compound & space group & functional & atomic volume [Å³/atom] \\
\hline
CoInPdZr & #216 & DFT-r2SCAN & 16.9 \\